Calculated properties

| Formula | Space group | Case | Functional | Remark | Result |
|---|---|---|---|---|---|
| InGa2P2Sb | Imm2 | (010) surface, 10.3 Å film | r²SCAN | - | mean nearest-neighbor separation 2.454 Å; film thickness (nucleus to nucleus) 9.136 Å; min. internuclear distance 2.338 Å |
| Al₂CO(110) | No. 122 | 4.7 Å thick | r²SCAN | - | surface energy σ 2.17 J m-2 |
| Ba5SSe4 | Immm | - | LDA | - | direction-averaged hole mass mh (harmonic mean) 0.455 m_0 |
| Nb2Mn3Pt | R-3m | Pd substituting for Pt, 1 in 4 | r²SCAN | - | electronic DOS in a window of about ±0.4 eV centered on the Fermi energy 0.934 states/eV per atom |
| MgNi₆Ge₆ | No. 191 | - | r2SCAN+rVV10 | - | electronic DOS in a window of about ±0.4 eV centered on the Fermi energy 0.438 states/eV per atom |
| MoPd₃(112̄0) | No. 166 | 5.5 Å thick | vdW-DF-cx | doubtful: it includes the strain energy of another functional's geometry | surface energy σ 2.30 J m-2 |
| Ag₆Al | - | film, in (101) orientation,, ~9 Å thick ({771} of the parent cubic lattice), outermost Ag replaced by Cu | HISS | - | work function φ 4.12 eV |
| TlTaSe3 | Pnma | (010) surface, 3.6 Å film | HSE12 | - | computed minimum direct band gap 2.025 eV |
| Rh5NiS8 | I-4m2 | neutral Ni-on-S antisite (next to 1 Ni and 3 Rh), 28-atom cell, from the pure elements | r²SCAN | - | E_f 3.11 eV |
| Sr2PtCd3Al4 | P-4m2 | - | r²SCAN | doubtful | electronic DOS in a window of about ±0.4 eV centered on the Fermi energy 0.402 states/eV per atom |
| Ru2FeAl | P4/mmm | - | PBEsol | - | a-axis lattice constant 4.154 Å; lattice parameter c 2.956 Å |
| ordered Ga₀.₂Al₀.₈P₀.₄As₀.₆ | No. 160 | neutral vacant As site (site 3 of 3), 70-atom host supercell, chemical potentials taken from the elemental phases | r2SCAN+D4 | doubtful | E_f 4.03 eV |
| NiRhF₆(101̄0) | No. 148 | 4.3 Å thick | r²SCAN | - | IP 7.81 eV |
| Sr₃TaTi₂O₉ | No. 164 | neutral vacant Sr site (site 2 of 2), 30-atom host supercell, chemical potentials taken from the elemental phases | PBEsol | - | E_f 3.79 eV |
| HfTe₂ | No. 186 | neutral O at an interstitial site, 24-atom simulation cell | r2SCAN+D3(BJ) | - | electronic DOS in a window of about ±0.4 eV centered on the Fermi energy 0.128 states/eV per atom |
| AuCuInSn₃ | No. 156 | As on the Sn site (site 4 of 6), 1 out of 18 | r²SCAN | - | electronic DOS in a window of about ±0.4 eV centered on the Fermi energy 0.377 states/eV per atom |
| Ca₄In₃(112̄0) | No. 148 | 14.5 Å thick | LDA | - | electronic DOS in a window of about ±0.2 eV centered on the Fermi energy 0.805 states/eV per atom |
| Hf₂MnIr | No. 123 | - | HSE06 | doubtful: it includes the strain energy of another functional's geometry | formation energy from the elements -0.39 eV/atom |
| TiS₃ | No. 11 | Au on the Ti site, 1 out of 8 | r²SCAN | doubtful: it includes the strain energy of another functional's geometry | energy of substitution 5.96 eV |
| MnSn₂SbO₈ | No. 65 | - | BLYP | - | electronic DOS in a window of about ±0.4 eV centered on the Fermi energy 0.141 states/eV per atom; spin polarisation in the vicinity of the Fermi level 95.92 %; highest spin magnetic moment among all atomic sites 3.562 Bohr magnetons |
| NaMg₂InSe₄(100) | No. 121 | 15.6 Å thick | PBEsol+D3 | - | computed minimum direct band gap 1.182 eV |
| SiO₂ | No. 5 | vanadium on the Si site (site 4 of 4), V doping level: 25% | DSH | - | computed HOMO-LUMO gap 8.413 eV; net spin magnetic moment per cell 1 Bohr magnetons; highest spin magnetic moment among all atomic sites 0.830 Bohr magnetons |
| Cs₃K₃Te₂SSe₃ | No. 146 | - | SCAN | doubtful: it includes the strain energy of another functional's geometry | mixing energy relative to CsKTeSe and CsKSSe in the P3m1 structure 5.990 meV per atom |
| TiCo₂Al₂ | No. 139 | Sn on the Al site, 1 out of 10 | AM05 | - | electronic DOS in a window of about ±0.4 eV centered on the Fermi energy 0.959 states/eV per atom; spin polarisation in the vicinity of the Fermi level -30.77 %; net spin magnetic moment per cell 13.08 Bohr magnetons; highest spin magnetic moment among all atomic sites 1.306 Bohr magnetons |